Calculations on the band of the antisymmetric Mo-O stretch of O bonded to three Mo and Si (the higher in wavenumber of 2 such; one mode per cell) at the reacting site after the step SiMe3(NMe2) → SiMe3* + NMe2* on Mo(110)-(2×1)-O with O in threefold hollows at half-monolayer coverage (1.1 nm² cell) with DFT-PBEsol (remark: not checked against measurements; the product may have lower forms) yield an I_IR per cell (E ⊥ surface) of 0.0 km/mol.

Calculations on the band of the bend of SiH bonded to three Si (8 modes per cell) at the reacting site after the step Si-H* + SiMe3(NMe2) → Si-SiMe3* + HNMe2 on (111) face of silicon with one hydrogen atom chemisorbed on each outermost atom (1.2 nm² cell) with r2SCAN+rVV10 (remark: not checked against measurements; the product may have lower forms) yield an I_IR per cell (E ⊥ surface) of 1.8 km/mol.